crystal & space group & case & method & calculated band gap [eV] \\
\hline
ordered PdSe0.5S1.5 & P21 & biaxially strained by -2.4% in the (001) plane, cell otherwise fixed & M06-SX & 1.36 \\
MgGe2I6 & C2/m & - & rev-vdW-DF2 & 2.22 \\
C16H24B2P2 & P-1 & at 2 gigapascals & rVV10 & 3.70 \\
CaZnOTe & P63mc & - & GW (G0W0@PBEsol) & 2.62 \\